Calculated properties

Q: What does DFT-PBE give for GaBAs2 (P-4m2) (-2.4% uniaxial strain along [110])?
A: The V/N is 18 A^3/atom.